Calculations on BaAl2 (Fd-3m) with DFT-r2SCAN yield an interband ε2 (0.5 eV) of 39, an interband ε2 (0.75 eV) of 48, an interband ε2 (1 eV) of 35, an interband ε2 (1.25 eV) of 29, an interband ε2 (1.5 eV) of 30 and an interband ε2 (2 eV) of 16.